formula	system	theory	remark	result
bare cubic TaN(100), distorted	reaction HfCl4 → HfCl3* + Cl* at a full inhibitor layer of bis(dimethylamino)dimethylsilane (bound by SiMe2(NMe2)2 → SiC4H12N* + C2H6N*; 1.3 per nm²), lateral cell area 1.54 nm², under 10 Pa of gas	transition-state theory on optB88-vdW//r²SCAN+rVV10	not checked against measurements; its electronic state is in doubt; the ideal slab's distortion is peculiar to this cell; the product can fall back, so it assumes a further step that takes 1 s; with estimated vibrations	base-10 logarithm of the per-site net rate in s⁻¹ at 150 °C, assuming no competing reactions -5.0; base-10 logarithm of the per-site net rate in s⁻¹ at 250 °C, assuming no competing reactions -4.5; base-10 logarithm of the per-site net rate in s⁻¹ at 350 °C, assuming no competing reactions -5.9
pristine TiN(100)	reaction Ru(chd)(CO)3 → Ru(chd)(CO)2* + CO* (Ru(chd)(CO)3 = tricarbonyl(1,3-cyclohexadiene)ruthenium) at a full inhibitor layer of aniline (bound by aniline → C6H6N* + ½ H2; 4.5 per nm²), less one molecule per cell,, lateral cell area 1.78 nm², under 10 Pa of gas	transition-state theory on rev-vdW-DF2//r²SCAN+rVV10	not checked against measurements; a higher saddle may lie on the way; no saddle was found; the product can fall back, so it assumes a further step that takes 1 s; the products lie above the transition state; with estimated vibrations	base-10 logarithm of the per-site net rate in s⁻¹ at 150 °C, assuming no competing reactions -20.0; base-10 logarithm of the per-site net rate in s⁻¹ at 250 °C, assuming no competing reactions -19.1; base-10 logarithm of the per-site net rate in s⁻¹ at 350 °C, assuming no competing reactions -18.5
bare Mo(110)	reaction AlCl3 → AlCl3* (between the inhibitors) at a full inhibitor layer of butanethiol (bound by BuSH → C4H9S* + ½ H2; 5.9 per nm²), less one molecule per cell,, 1.54 nm² cell, gas at 10 Pa	transition-state theory on r²SCAN+rVV10	not checked against measurements; from a constrained structure, not a true saddle; the top may be a constrained point on the way into the layer; with estimated vibrations	base-10 logarithm of the per-site net rate in s⁻¹ at 150 °C, assuming no competing reactions -0.5; base-10 logarithm of the per-site net rate in s⁻¹ at 250 °C, assuming no competing reactions -0.4; base-10 logarithm of the per-site net rate in s⁻¹ at 350 °C, assuming no competing reactions -0.3
methylated amorphous SiO2 (a model of SiOCH), with 2.8 Si-CH3 and 1.4 OH per nm²	reaction O-H* + Ir(MeCp)(chd) → O-Ir(MeCp)(chd·H)* (Ir(MeCp)(chd) = (1,3-cyclohexadiene)(methylcyclopentadienyl)iridium), 1.45 nm² cell, gas at 10 Pa	transition-state theory on r²SCAN+rVV10	this method missed its lab check on sticking probabilities; one patch of a glass that a learned potential made; the product can fall back, so it assumes a further step that takes 1 s; the slab may have a lower form	base-10 logarithm of the per-site net rate in s⁻¹ at 150 °C, assuming no competing reactions -10.6; base-10 logarithm of the per-site net rate in s⁻¹ at 250 °C, assuming no competing reactions -11.2; base-10 logarithm of the per-site net rate in s⁻¹ at 350 °C, assuming no competing reactions -12.0; base-10 logarithm of the per-site net rate in s⁻¹ at 450 °C, assuming no competing reactions -12.5
clean W(110) surface	reaction [C5H15N2Si]* + Hf(NMe2)4 → NMe2* + [C5H15N2Si]Hf(NMe2)3* (Hf(NMe2)4 = tetrakis(dimethylamido)hafnium) at a full inhibitor layer of tris(dimethylamino)(methyl)silane (bound by SiMe(NMe2)3 → SiC5H15N2* + C2H6N*; 1.3 per nm²), lateral cell area 1.48 nm², under 10 Pa of gas	transition-state theory on r²SCAN+rVV10	not checked against measurements; from a constrained structure, not a true saddle; the final products' energy is unknown; with estimated vibrations	base-10 logarithm of the per-site net rate in s⁻¹ at 150 °C, assuming no competing reactions -39.6; base-10 logarithm of the per-site net rate in s⁻¹ at 250 °C, assuming no competing reactions -33.4; base-10 logarithm of the per-site net rate in s⁻¹ at 350 °C, assuming no competing reactions -29.1
bare Ru(0001)	reaction HfCp2Me2 → C12H15Hf* + H* (by C-H scission; HfCp2Me2 = bis(cyclopentadienyl)dimethylhafnium) at a full inhibitor layer of bis(dimethylamino)dimethylsilane (bound by SiMe2(NMe2)2 → SiC6H17N2* + ½ H2; 1.9 per nm²), 1.57 nm² cell, gas at 10 Pa	transition-state theory on r²SCAN+rVV10	not checked against measurements; an unconfirmed saddle; assumes that the H is carried off; the inhibitors move aside, over an unknown barrier; with estimated vibrations	base-10 logarithm of the per-site net rate in s⁻¹ at 150 °C, assuming no competing reactions -8.6; base-10 logarithm of the per-site net rate in s⁻¹ at 250 °C, assuming no competing reactions -7.6; base-10 logarithm of the per-site net rate in s⁻¹ at 350 °C, assuming no competing reactions -6.9
H-passivated Si(110) with a single H bonded to every outermost Si atom	reaction Si-H* + MoOCl4 → Si-(MoOCl4·H)*, lateral cell area 1.25 nm², under 10 Pa of gas	transition-state theory on r²SCAN+rVV10	this method missed its lab check on sticking probabilities; an electron probably moves on adsorption; the path was followed in a higher electronic state; the product can fall back, so it assumes a further step that takes 1 s; with estimated vibrations	base-10 logarithm of the per-site net rate in s⁻¹ at 150 °C, assuming no competing reactions -8.5; base-10 logarithm of the per-site net rate in s⁻¹ at 250 °C, assuming no competing reactions -8.9; base-10 logarithm of the per-site net rate in s⁻¹ at 350 °C, assuming no competing reactions -9.2; base-10 logarithm of the per-site net rate in s⁻¹ at 450 °C, assuming no competing reactions -9.4
a-HfO2 with a surface OH coverage of 6.7 per nm²	reaction C6H4N3* + H2O → benzotriazole + OH* at a full inhibitor layer of benzotriazole (bound by benzotriazole + OH* → C6H4N3* + H2O; 4.2 per nm²), lateral cell area 1.19 nm², under 10 Pa of gas	transition-state theory on HSE06-D3(BJ)//r²SCAN+rVV10	r2SCAN+rVV10 missed its lab check on layers' densities and losses; one patch of a glass that a learned potential made; the loss may only thin the layer	base-10 logarithm of the per-site net rate in s⁻¹ at 150 °C, assuming no competing reactions 3.1; base-10 logarithm of the per-site net rate in s⁻¹ at 250 °C, assuming no competing reactions 3.6; base-10 logarithm of the per-site net rate in s⁻¹ at 350 °C, assuming no competing reactions 4.0; base-10 logarithm of the per-site net rate in s⁻¹ at 450 °C, assuming no competing reactions 4.1
clean Pt(111) surface	reaction HfCp(NMe2)3 → Hf(C5H5)(NMe2)2* + NMe2* (HfCp(NMe2)3 = (cyclopentadienyl)tris(dimethylamido)hafnium), lateral cell area 1.07 nm², under 10 Pa of gas	transition-state theory on rev-vdW-DF2//r²SCAN+rVV10	this method missed its lab check on sticking probabilities; crowded by its periodic images; its electronic state is in doubt; other bonds change too; the product can fall back, so it assumes a further step that takes 1 s; the saddle covers only part of the step; the saddle may be that of another motion	base-10 logarithm of the per-site net rate in s⁻¹ at 150 °C, assuming no competing reactions 0.6; base-10 logarithm of the per-site net rate in s⁻¹ at 250 °C, assuming no competing reactions 0.7; base-10 logarithm of the per-site net rate in s⁻¹ at 350 °C, assuming no competing reactions 0.6; base-10 logarithm of the per-site net rate in s⁻¹ at 450 °C, assuming no competing reactions -1.3
β-Si3N4(0001) with 6.0 × 10¹⁴ cm⁻² OH and 6.0 × 10¹⁴ cm⁻² NH	reaction O-H* + Ru(EtCp)(dmpd) → O-Ru(dmpd)* + EtCpH (Ru(EtCp)(dmpd) = (2,4-dimethylpentadienyl)(ethylcyclopentadienyl)ruthenium), lateral cell area 1.50 nm², under 10 Pa of gas	transition-state theory on r²SCAN+rVV10	this method missed its lab check on sticking probabilities; the slab has a lower form	base-10 logarithm of the per-site net rate in s⁻¹ at 150 °C, assuming no competing reactions -13.6; base-10 logarithm of the per-site net rate in s⁻¹ at 250 °C, assuming no competing reactions -10.1; base-10 logarithm of the per-site net rate in s⁻¹ at 350 °C, assuming no competing reactions -7.9; base-10 logarithm of the per-site net rate in s⁻¹ at 450 °C, assuming no competing reactions -6.8
amorphous InGaZnO4 with 6.9 OH per nm²	reaction O-H* + Ru(PhEt)(Et-chd) → O-Ru(PhEt)(Et-chd·H)* (Ru(PhEt)(Et-chd) = (1-ethyl-1,4-cyclohexadiene)(ethylbenzene)ruthenium), 1.16 nm² cell, gas at 10 Pa	transition-state theory on optB88-vdW//r²SCAN+rVV10	r2SCAN+rVV10 missed its lab check on sticking probabilities; a lower path may exist; crowded by its periodic images; one patch of a glass that a learned potential made; the product can fall back, so it assumes a further step that takes 1 s; the slab has a lower form	base-10 logarithm of the per-site net rate in s⁻¹ at 150 °C, assuming no competing reactions -4.1; base-10 logarithm of the per-site net rate in s⁻¹ at 250 °C, assuming no competing reactions -5.7; base-10 logarithm of the per-site net rate in s⁻¹ at 350 °C, assuming no competing reactions -7.4; base-10 logarithm of the per-site net rate in s⁻¹ at 450 °C, assuming no competing reactions -8.7
amorphous MoO3 with 4.1 OH per nm² (a model of molybdenum's native oxide), carrying the product of Ru(dmbd)(CO)3 → Ru(dmbd)(CO)2* + CO	reaction Ru(dmbd)(CO)2* + H2 → RuH(dmbd)(CO)2* + H* (with that H on an atom that held the fragment), 1.46 nm² cell, gas at 10 Pa	transition-state theory on r²SCAN+rVV10	not checked against measurements; a structure isn't fully relaxed; from a constrained structure, not a true saddle; its electronic state is in doubt; one patch of a glass that a learned potential made; the adsorbed and transition states count from slightly different forms of the surface; the precursor's own reaction is doubtful; the product can fall back, so it assumes a further step that takes 1 s; the reference surface relaxed to a lower form; with estimated vibrations	base-10 logarithm of the per-site net rate in s⁻¹ at 150 °C, assuming no competing reactions -4.6; base-10 logarithm of the per-site net rate in s⁻¹ at 250 °C, assuming no competing reactions -3.8; base-10 logarithm of the per-site net rate in s⁻¹ at 350 °C, assuming no competing reactions -4.9; base-10 logarithm of the per-site net rate in s⁻¹ at 450 °C, assuming no competing reactions -5.7
hexagonal-phase La2O3(0001) hydroxylated to 10.0 OH groups/nm²	reaction O-H* + MoCl5 → O-MoCl4* + HCl at a full inhibitor layer of butanethiol (bound by BuSH + OH* → C4H9S* + H2O; 5.8 per nm²), lateral cell area 1.20 nm², under 10 Pa of gas	transition-state theory on rev-vdW-DF2//r²SCAN+rVV10	not checked against measurements; from a constrained structure, not a true saddle; the final products' energy is unknown; the slab has a lower form; the surface has many forms, and lower ones may exist; with estimated vibrations	base-10 logarithm of the per-site net rate in s⁻¹ at 250 °C, assuming no competing reactions -43.5; base-10 logarithm of the per-site net rate in s⁻¹ at 400 °C, assuming no competing reactions -34.2; base-10 logarithm of the per-site net rate in s⁻¹ at 550 °C, assuming no competing reactions -28.2
hydroxylated ZrO2(-111) in the monoclinic phase, with 4.5 bridging OH/nm²	reaction MoCl5 → MoCl4* + Cl* at a full inhibitor layer of trimethoxy(propyl)silane (bound by Si(nPr)(OMe)3 + H* → SiC5H13O2* + CH4O; 2.3 per nm²), less one molecule per cell,, lateral cell area 1.33 nm², under 10 Pa of gas	transition-state theory on rev-vdW-DF2//r²SCAN+rVV10	not checked against measurements; from a constrained structure, not a true saddle; in the adsorbed product the ligand only bridges to the surface; no saddle was found; other bonds change too; with estimated vibrations	base-10 logarithm of the per-site net rate in s⁻¹ at 250 °C, assuming no competing reactions 4.1; base-10 logarithm of the per-site net rate in s⁻¹ at 400 °C, assuming no competing reactions 4.1; base-10 logarithm of the per-site net rate in s⁻¹ at 550 °C, assuming no competing reactions 2.2
pristine RuO2(110)	reaction Hf(NMe2)4 → Hf(NMe2)3* + NMe2* (Hf(NMe2)4 = tetrakis(dimethylamido)hafnium), lateral cell area 1.18 nm², under 10 Pa of gas	transition-state theory on rev-vdW-DF2//r²SCAN+rVV10	this method missed its lab check on sticking probabilities; an upper limit; its electronic state is in doubt; no saddle was found; r2SCAN+rVV10's magnetism here may be an artefact	base-10 logarithm of the per-site net rate in s⁻¹ at 150 °C, assuming no competing reactions 4.1; base-10 logarithm of the per-site net rate in s⁻¹ at 250 °C, assuming no competing reactions 4.1; base-10 logarithm of the per-site net rate in s⁻¹ at 350 °C, assuming no competing reactions 4.0; base-10 logarithm of the per-site net rate in s⁻¹ at 450 °C, assuming no competing reactions 4.0
bare Cu(111)	reaction C2H5S* → C2H5* + S* at a full inhibitor layer of ethanethiol (bound by EtSH → C2H5S* + ½ H2; 6.1 per nm²), 1.48 nm² cell	transition-state theory on r²SCAN+rVV10	this method missed its lab check on layers' densities and losses; a higher saddle may lie on the way; a lower path may exist; a surface atom is also pulled from its site; the product can fall back, so it assumes a further step that takes 1 s; the products may lie far above their lowest places; with estimated vibrations	base-10 logarithm of the per-site net rate in s⁻¹ at 150 °C, assuming no competing reactions -7.5; base-10 logarithm of the per-site net rate in s⁻¹ at 250 °C, assuming no competing reactions -6.1; base-10 logarithm of the per-site net rate in s⁻¹ at 350 °C, assuming no competing reactions -5.2; base-10 logarithm of the per-site net rate in s⁻¹ at 450 °C, assuming no competing reactions -4.5
bare TiSi2(001) in the C54 phase	reaction MoO2Cl2 → MoOCl2* + O* at a full inhibitor layer of aniline (bound by aniline → C6H6N* + H*; 4.5 per nm²), lateral cell area 1.57 nm², under 10 Pa of gas	transition-state theory on r²SCAN+rVV10	not checked against measurements; from a constrained structure, not a true saddle; the product can fall back, so it assumes a further step that takes 1 s; the slab has a lower form; the top may be a constrained point on the way into the layer; with estimated vibrations	base-10 logarithm of the per-site net rate in s⁻¹ at 250 °C, assuming no competing reactions -9.9; base-10 logarithm of the per-site net rate in s⁻¹ at 400 °C, assuming no competing reactions -8.1
clean Co(0001) surface	reaction RuCpEt(CO)2 → Ru(C5H5)(CO)2* + Et* (RuCpEt(CO)2 = dicarbonyl(cyclopentadienyl)(ethyl)ruthenium), lateral cell area 0.84 nm², under 10 Pa of gas	transition-state theory on optB88-vdW//r²SCAN+rVV10	r2SCAN+rVV10 missed its lab check on sticking probabilities; a lower path may exist; a structure isn't fully relaxed; with estimated vibrations	base-10 logarithm of the per-site net rate in s⁻¹ at 150 °C, assuming no competing reactions 4.2; base-10 logarithm of the per-site net rate in s⁻¹ at 250 °C, assuming no competing reactions 4.2; base-10 logarithm of the per-site net rate in s⁻¹ at 350 °C, assuming no competing reactions 4.1; base-10 logarithm of the per-site net rate in s⁻¹ at 450 °C, assuming no competing reactions 4.0
hydrogen-passivated Si0.5Ge0.5(100)-(2×1) surface with a single H on every dimer atom	reaction Ru(dmbd)(CO)3 → Ru(dmbd)(CO)2* + CO (Ru(dmbd)(CO)3 = tricarbonyl(2,3-dimethylbutadiene)ruthenium), lateral cell area 1.22 nm², under 10 Pa of gas	transition-state theory on HSE06-D3(BJ)//r²SCAN+rVV10	r2SCAN+rVV10 missed its lab check on sticking probabilities; one random arrangement of the alloy; with estimated vibrations	base-10 logarithm of the per-site net rate in s⁻¹ at 150 °C, assuming no competing reactions -12.3; base-10 logarithm of the per-site net rate in s⁻¹ at 250 °C, assuming no competing reactions -10.0; base-10 logarithm of the per-site net rate in s⁻¹ at 350 °C, assuming no competing reactions -8.4; base-10 logarithm of the per-site net rate in s⁻¹ at 450 °C, assuming no competing reactions -7.2
bare Ir(111)	reaction [C5H14NSi]* + Hf(NMe2)4 → NMe2* + [C5H14NSi]Hf(NMe2)3* (Hf(NMe2)4 = tetrakis(dimethylamido)hafnium) at a full inhibitor layer of (dimethylamino)trimethylsilane (bound by SiMe3(NMe2) → SiC5H14N* + ½ H2; 1.9 per nm²), 1.59 nm² cell, gas at 10 Pa	transition-state theory on optB88-vdW//r²SCAN+rVV10	not checked against measurements; the product can fall back, so it assumes a further step that takes 1 s; with estimated vibrations	base-10 logarithm of the per-site net rate in s⁻¹ at 150 °C, assuming no competing reactions -27.0; base-10 logarithm of the per-site net rate in s⁻¹ at 250 °C, assuming no competing reactions -25.9; base-10 logarithm of the per-site net rate in s⁻¹ at 350 °C, assuming no competing reactions -25.0